With r2SCAN, we obtain for YAu2Si2 (I4/mmm) an elongation of the equilibrium crystal shape of 1, a flatness of the equilibrium crystal shape of 1.38, a Wulff area ratio A_{hkl}/A_total for the dominant form of 63 %, a Wulff-averaged surface energy of 0.94 J/m2, a formation energy of a 5 nm nanoparticle of -0.456 eV atom⁻¹ and a Wulff shape sphericity Ψ of 0.92.

With HSE06, we obtain for AuTi7(CO3)16 (P-1) a theoretical Eg of 1.54 eV.